## GaNiAs (F-43m)
HSE06 results
calculated band gap: 0.0 eV